Simulation summary

r2SCAN gives tetragonal ordered Ti$_{0.5}$Zr$_{0.5}$SnAs (space group P4mm) (on the lattice of TiZrSn2Sb2) (remark: without LO-TO splitting) a highest zone-center phonon frequency of 202 cm⁻¹.